DFT results

r2SCAN run on UPdSn(0001) slab (P6_3/mmc), terminated by a half-occupied layer of U, with PdSn beneath finished: surface formation energy = 1.15 J/m²
r2SCAN run on MgAl10O16(11-20) slab (R3m), terminated by a half-occupied layer of Al4O8, with MgAl6O8 beneath, from the bulk band edges finished: E_vac − E_VBM = 6.96 eV
r2SCAN with HSE06 band edges run on BaSi7N10 (Pc), C on N's site, site 2a at 0.46 0.46 0.15, in the growth that favours it most (remark: further charges may be stable) finished: charge-state 0 formation energy (EF at the VB maximum) = 1.93 eV, charge-state -1 formation energy (EF at the VB maximum) = 4.00 eV
r2SCAN+rVV10 with HSE06 band edges run on Ca5Sn2As6 (Pbam), Sb_Sn finished: emission FWHM at 300 K for hole capture in charge state 0 = 0.26 eV
HSE06 run on La6RhGe2S14(001) slab (P1), S-terminated, with S and La beneath, from the bulk band edges finished: electron affinity (EA) = 3.86 eV
r2SCAN run on Tm2OS2(001) slab (P2_1/c), S-terminated, with S and O beneath, from the bulk band edges (remark: 4f levels left out) finished: E_vac − E_VBM = 6.48 eV
r2SCAN+rVV10 run on YSBr (Pmmn) finished: atomic volume = 29.1 Å³/atom
r2SCAN+rVV10 run on C3H12NNaO8P2(001) slab (P-1), H-terminated, with O (out of HO), H (out of HO), HO and 2 H beneath finished: scalar surface stress ½ Tr f (positive if tensile) = 0.0 N/m
HSE06 run on carbon (Fd-3m), B_C–v_C pair finished: association energy (B_C[−1] + v_C[+2] -> (B_C–v_C)[+1], positive if bound) = 3.07 eV, association energy (B_C[−1] + v_C[+1] -> (B_C–v_C)[0], positive if bound) = 2.49 eV, association energy (B_C[−1] + v_C[0] -> (B_C–v_C)[−1], positive if bound) = 1.40 eV, association energy (B_C[−1] + v_C[−1] -> (B_C–v_C)[−2], positive if bound) = -0.66 eV
r2SCAN run on RhPS(100) slab (Pca2_1), PS-terminated, with Rh beneath finished: surface formation energy = 1.38 J/m²
r2SCAN with HSE06 band edges run on CaFe2O4-type BaLa2O4, Ba_La, 4c lattice site at (0.08, 0.25, 0.39) in reduced coordinates finished: 0–0 transition energy for electron capture starting from charge state 0 = 3.72 eV, E_rel (e⁻ capture at q = 0) = 0.86 eV, mean phonon energy of the q → q − 1 electron-capture transition with q = 0 = 41 meV, lower limit of the Huang-Rhys parameter for electron capture at q = 0 = 21.1, classical barrier height Eb for radiationless electron capture at defect charge 0 = 2.39 eV, PL peak position for radiative electron capture by the 0 charge state = 2.87 eV
HSE06 run on Ti2O(PO4)2 (P-1), F_O, 2i site at (0.25, 1.0, 0.11) (remark: further charges may be stable) finished: (0/+1) defect level above the top of the valence band = 3.77 eV, (0/+1) defect level below the bottom of the conduction band = 1.03 eV
r2SCAN run on NiZn0.238Sc0.762Sb (F-43m), chemically disordered alloy finished: E_form = -0.78 eV atom⁻¹
r2SCAN run on spurrite (Ca5Si2O8(CO3)), (100) surface plane, terminated by a half-occupied layer of Ca, with O, O, C, 2 O, O, Ca, Si, Ca, 2 O, 2 O, Ca, Si, Ca, O, 2 O, C, O, O, 2 Ca and O beneath and, on the other side, terminated by a half-occupied layer of Ca, with O, O, O, Ca, SiO, SiO, Ca, O, O, O, 2 Ca and O beneath finished: average surface energy of the two slab faces = 1.06 J/m², half the trace of the mean surface stress tensor (tensile positive) = -0.1 N/m
r2SCAN run on Ge3O4(100) slab (Pbam), GeO-terminated, with O beneath finished: outward relaxation of surface O atoms relative to the slab center = -0.02 Å, outward relaxation of surface Ge atoms relative to the slab center = -0.52 Å
HSE06 run on scheelite-type barium molybdate, Ta_Mo (remark: further charges may be stable) finished: (−1/+1) defect level above the top of the valence band = 1.61 eV, (−1/+1) defect level below the bottom of the conduction band = 3.97 eV
r2SCAN with HSE06 band edges run on strontium gallate (P2_1/c), Li_Sr, crystallographic site 4e, x/a = 0.46, y/b = 0.74, z/c = 0.15 finished: number of unpaired electrons in the +2 charge state = 1, number of unpaired electrons in the +1 charge state = 0.00, number of unpaired electrons in the 0 charge state = 1, number of unpaired electrons in the -1 charge state = 0.00
r2SCAN+rVV10 with HSE06 band edges run on In6Se7 (P2_1/m), Cl_Se, crystallographic site 2e, x/a = 0.83, y/b = 0.25, z/c = 0.97 (remark: further charges may be stable) finished: (0/+1) defect level above the top of the valence band = 0.30 eV, (0/+1) defect level below the bottom of the conduction band = 0.00 eV
r2SCAN run on bismuth oxysulfide(100) slab (Pnnm), O-terminated, with Bi and S beneath finished: position of filled surface states above the valence band edge = 0.16 eV, scalar surface stress ½ Tr f (positive if tensile) = 0.8 N/m
r2SCAN+rVV10 run on CuZrF6·4H2O (P21/c), neutral H vacancy, site 4e at 0.24 0.71 0.48, H-rich finished: E_form = 2.62 eV
r2SCAN run on zinc-blende ZnSe, N_Se–N_Se pair (remark: the host may rearrange around N_Se–N_Se(+2)) finished: metastable (+1/+2) defect level above the top of the valence band = 0.98 eV
DD-RSH-CAM run on barium dititanate (Pnma), K_Ba finished: (−1/0) defect level above the top of the valence band = 2.07 eV, (−1/0) defect level below the bottom of the conduction band = 3.96 eV
r2SCAN+rVV10 run on Ba4GeSiS8 (Pmc21), (110) surface, ending in 2 S (out of Ba2GeSiS4) over Ba2GeSiS2 (out of Ba2GeSiS4) and 3 S finished: position of filled surface states above the valence band edge = 0.81 eV, unoccupied surface-state position below the conduction band edge = 0.14 eV, scalar surface stress ½ Tr f (positive if tensile) = 0.2 N/m
HSE06 run on orthorhombic perovskite potassium cadmium fluoride(001) slab, terminated by 2 F, with F beneath, from the bulk band edges finished: electron affinity (EA) = 2.93 eV
r2SCAN+rVV10 with HSE06 band edges run on Rb2TbScTe4 (P2/m), H_i, at the allowed chemical potentials that minimize its formation energy (remark: further charges may be stable) finished: charge-state +1 formation energy (EF at the VB maximum) = 1.15 eV, charge-state -1 formation energy (EF at the VB maximum) = 2.69 eV
r2SCAN run on LaPdIn2 (Cmcm), paired In-on-Pd and Pd-on-In antisites, charge: 0 finished: swap energy ΔE_swap for two nearby atoms = 0.59 eV
HSE06 run on KLi2AsSe4 (I-42m), As_Li (remark: further charges may be stable) finished: (+1/+2) defect level above the top of the valence band = 0.86 eV, (+1/+2) defect level below the bottom of the conduction band = 0.93 eV, (0/+1) defect level above the top of the valence band = 1.16 eV, (0/+1) defect level below the bottom of the conduction band = 0.63 eV
r2SCAN run on rock-salt protactinium nitride(100) slab, PaN-terminated, with PaN beneath finished: surface formation energy = 1.90 J/m²
HSE06 run on Cu2O(SO4) (C2/m), (11-1) surface, ending in half a plane of Cu over O, O, S and CuO2, from the bulk band edges finished: electron affinity (EA) = 4.47 eV
r2SCAN run on Si2N2O (Cmc21), O on N's site next to O on N's site (remark: the host may rearrange around O_N–O_N(0)) finished: metastable (0/+1) defect level above the top of the valence band = 2.11 eV
HSE06 run on orthorhombic yttrium molybdate(100) slab (Pbcn), O-terminated, with O and MoO beneath, from the bulk band edges finished: E_vac − E_VBM = 9.17 eV
HSE06 run on monoclinic hafnium oxide, W_Hf (remark: some electrons of W_Hf(-3) may be the host's own) finished: total magnetic moment in charge state -3 = 1 μB